Calculated properties

When Sn substituting for Ge in β-MoGe2 [I4/mmm] (1 in 18) is calculated with DFT (r2SCAN), the lattice constant a is 3.335 Å, the lattice constant c is 8.252 Å, the mean distance from the doped site to its 10 nearest neighbours is 2.784 Å and the change in volume per atom is 1.732 %.

When Ru1 Ta2 [Cmcm] is calculated with DFT (r2SCAN), the density of states within about 0.4 eV of the Fermi level is 0.717 states/eV per atom.

When indium-site germanium (Ge_In) (site 2 of 6) in As1 In6 N1 P4 [P3m1] (1 out of 18) is calculated with optB86b-vdW (remark: doubtful: it includes the strain energy of another functional's geometry), the substitution energy is 0.61 eV.

When copper niobate (CuNb2O6) [P-1] is calculated with r²SCAN+D3(BJ) (remark: not the ground state; doubtful), the hole mass (harmonic mean over directions) is 1.270 m_e.

We ran hybrid DFT (HSE06) on a (11-20) thin film of ditungsten carbide (W2C) (approx. thickness 10 Å, Mo instead of the outermost W) and found that its density of states within about 0.2 eV of the Fermi level is 0.436 states/eV per atom.

We ran HISS on Ni2 Pd2 Pt1 Zr1 [Imm2] and found that its transverse speed of sound in a polycrystal is 2.594 km/s and its elastic Debye temperature is 356.9 K.

We ran DFT (LDA) on Bi1 Ge1 Sc4 Te2 [P2/m] (remark: doubtful: it includes the strain energy of another functional's geometry) and found that its formation energy is -1.03 eV/atom.

We ran DFT (r2SCAN) on neutral calcium on the copper site (Ca_Cu) in Ca1 Cu2 Mg2 [I4/mmm] (simulation box of 25 atoms) and found that its largest shift of a host atom is 0.568 Å.